Relaxed structures from a DFT study of Co on Si's site in SiC (F-43m); 3C polytype

They can include metastable forms, forms that only their symmetry keeps from distorting, and reference structures, such as a clean host or a free molecule. Many lattices were held, and may come from another functional. Learned potentials proposed many of the starting structures, and made any amorphous part.

A supercell with the defect (108 C, 1 Co and 107 Si atoms, net moment 1 μB), relaxed in HSE06:
216
Lattice="0 13.0701 0 -13.0701 0 0 0 0 13.0701" pbc="T T T"
Si -4.353 -0.001 0.001
Si -6.533 2.178 -0.001
Si -2.171 2.175 0.013
Si -4.355 4.356 0.002
Si -10.892 6.537 -0.001
Si -6.536 6.535 0
Si -2.178 6.536 0
Si -8.715 8.716 0.002
Si -4.361 8.709 0.002
Si -0.001 8.714 0.001
Si -10.897 10.896 0.016
Si -6.534 10.893 0
Si -2.182 10.885 0.015
Co -0.025 13.05 0.02
C -11.953 1.121 1.083
C -7.624 1.09 1.088
C -3.265 1.085 1.093
C -9.797 3.274 1.084
C -5.444 3.267 1.089
C -1.09 3.274 1.09
C -11.98 5.447 1.088
C -7.623 5.446 1.089
C -3.268 5.447 1.09
C -9.803 7.625 1.09
C -5.45 7.62 1.09
C -1.09 7.625 1.09
C -11.985 9.801 1.095
C -7.624 9.803 1.09
C -3.281 9.789 1.093
C -1.135 11.926 1.144
C -9.799 11.98 1.09
C -5.444 11.98 1.09
Si -6.534 0 2.177
Si -8.715 2.179 2.173
Si -4.355 2.176 2.179
Si -0.017 2.176 2.175
Si -10.891 4.356 2.174
Si -6.535 4.356 2.178
Si -2.18 4.36 2.18
Si -8.714 6.535 2.178
Si -4.359 6.534 2.179
Si 0 6.536 2.178
Si -10.894 8.713 2.18
Si -6.536 8.712 2.179
Si -2.182 8.711 2.183
Si -8.711 10.89 2.18
Si -4.358 10.888 2.182
Si -0.014 10.883 2.187
Si -10.897 13.054 2.174
Si -2.182 13.055 2.185
C -9.807 1.089 3.262
C -5.446 1.089 3.268
C -1.094 1.086 3.268
C -11.981 3.265 3.263
C -7.625 3.267 3.265
C -3.267 3.267 3.267
C -9.803 5.445 3.266
C -5.447 5.444 3.268
C -1.09 5.447 3.268
C -11.981 7.623 3.269
C -7.626 7.623 3.268
C -3.271 7.62 3.27
C -9.803 9.803 3.267
C -5.449 9.8 3.27
C -1.092 9.786 3.284
C -11.985 11.975 3.269
C -7.624 11.98 3.267
C -3.281 11.977 3.281
Si -10.894 2.177 4.354
Si -6.535 2.178 4.355
Si -2.18 2.176 4.357
Si -8.713 4.356 4.354
Si -4.357 4.356 4.357
Si -0.002 4.356 4.355
Si -10.891 6.535 4.355
Si -6.536 6.534 4.357
Si -2.18 6.534 4.358
Si -8.714 8.713 4.357
Si -4.359 8.712 4.359
Si -0.001 8.707 4.363
Si -10.894 10.89 4.357
Si -6.536 10.891 4.358
Si -2.182 10.887 4.359
Si -8.715 13.068 4.354
Si -4.361 13.068 4.361
Si -0.001 13.069 4.356
C -11.981 1.089 5.444
C -7.625 1.09 5.443
C -3.269 1.089 5.446
C -9.803 3.267 5.442
C -5.446 3.267 5.445
C -1.09 3.267 5.445
C -11.98 5.446 5.444
C -7.625 5.445 5.445
C -3.268 5.444 5.447
C -9.803 7.625 5.445
C -5.447 7.623 5.447
C -11.981 9.801 5.447
C -7.626 9.802 5.447
C -3.271 9.8 5.45
C -9.803 11.98 5.445
C -5.45 11.98 5.45
C -1.09 11.98 5.445
C -1.09 7.62 5.45
Si -10.892 0.001 6.533
Si -6.536 0 6.535
Si -2.178 0 6.534
Si -8.712 2.18 6.532
Si -4.355 2.179 6.535
Si 0.001 2.179 6.533
Si -10.89 4.358 6.532
Si -6.534 4.357 6.534
Si -2.178 4.356 6.535
Si -8.712 6.536 6.534
Si -4.358 6.534 6.536
Si 0 6.535 6.535
Si -10.891 8.715 6.535
Si -6.536 8.713 6.536
Si -2.18 8.712 6.536
Si -8.714 10.892 6.535
Si -4.359 10.891 6.536
Si 0 10.892 6.534
C -9.799 1.091 7.62
C -5.444 1.09 7.625
C -1.088 1.09 7.623
C -11.979 3.271 7.619
C -7.623 3.268 7.623
C -3.266 3.267 7.625
C -9.801 5.448 7.622
C -5.445 5.445 7.625
C -1.089 5.448 7.623
C -11.98 7.626 7.624
C -7.625 7.625 7.625
C -3.268 7.623 7.626
C -9.803 9.804 7.625
C -5.447 9.802 7.626
C -1.09 9.802 7.623
C -11.98 11.982 7.623
C -7.623 11.981 7.624
C -3.268 11.98 7.623
Si -13.068 0.003 8.711
Si -8.71 0.004 8.71
Si -10.886 2.184 8.704
Si -6.532 2.18 8.712
Si -2.174 2.18 8.713
Si -13.066 4.362 8.708
Si -8.71 4.36 8.71
Si -4.355 4.357 8.713
Si -10.89 6.538 8.712
Si -6.534 6.536 8.713
Si -2.178 6.535 8.714
Si -8.713 8.716 8.714
Si -4.357 8.714 8.714
Si -0.002 8.715 8.714
Si -10.891 10.896 8.714
Si -6.535 10.892 8.714
Si -2.18 10.89 8.71
Si -4.354 13.068 8.715
C -11.973 1.098 9.79
C -7.62 1.091 9.8
C -3.262 1.09 9.806
C -9.799 3.272 9.798
C -5.442 3.267 9.803
C -1.084 3.277 9.793
C -7.623 5.448 9.802
C -3.266 5.445 9.803
C -11.979 5.451 9.799
C -9.802 7.628 9.803
C -5.446 7.625 9.803
C -1.09 7.625 9.803
C -11.981 9.807 9.805
C -7.625 9.805 9.804
C -3.267 9.803 9.803
C -9.797 11.986 9.797
C -5.444 11.981 9.804
C -1.09 11.98 9.796
Si -10.884 0.021 10.881
Si -6.533 0.001 10.892
Si -13.051 2.192 10.879
Si -8.706 2.184 10.886
Si -4.353 2.177 10.893
Si -10.886 4.366 10.886
Si -6.532 4.358 10.89
Si -2.174 4.357 10.89
Si -8.712 6.538 10.89
Si -4.356 6.535 10.891
Si 0.001 6.537 10.891
Si -10.894 8.716 10.894
Si -6.535 8.715 10.892
Si -2.18 8.713 10.894
Si -8.714 10.897 10.891
Si -4.355 10.892 10.894
Si -0.017 10.895 10.894
Si -2.171 13.057 10.895
C -1.077 1.125 11.945
C -11.953 11.987 11.949
C -9.793 1.097 11.973
C -5.443 1.089 11.981
C -11.973 3.281 11.972
C -7.62 3.27 11.979
C -3.262 3.265 11.98
C -5.444 5.445 11.98
C -1.088 5.447 11.98
C -9.799 5.451 11.979
C -11.981 7.626 11.981
C -7.625 7.627 11.98
C -3.269 7.624 11.981
C -9.807 9.808 11.981
C -5.446 9.802 11.981
C -1.094 9.802 11.984
C -7.624 11.982 11.98
C -3.264 11.977 11.985
Si -10.884 2.189 13.049
Si -8.712 0.003 13.068
Si -13.068 4.36 13.067
Si -8.71 4.361 13.066
